First-principles data

* hexagonal Na2Be3S4 (P-6m2), +1.2% equibiaxial strain in (0001): PBE (remark: doubtful) directional harmonic mean hole mass ⟨1/mh*⟩⁻¹ 0.772 m0
* ZnSiN2 (P21/c), -0.5% biaxial strain in the (001) plane: PBE (remark: doubtful) directional harmonic mean hole mass ⟨1/mh*⟩⁻¹ 1.161 m0
* orthorhombic Ge2SeTe (Pmn2_1), sheared by +3.38% between the [001] and [010] axes: rev-vdW-DF2 (remark: doubtful: the gap is so narrow that the bands may be inverted) directional harmonic mean hole mass ⟨1/mh*⟩⁻¹ 0.182 m0
* monoclinic Bi4PO4Br (C2/m): r²SCAN directional harmonic mean hole mass ⟨1/mh*⟩⁻¹ 0.559 m0